compound, symmetry, method, E_form [eV per atom]
K2Al2Se3S, P1, DFT (PBEsol), -1.13
ordered GaP0.5Sb0.5, I-42d, HSE06 hybrid DFT, -0.35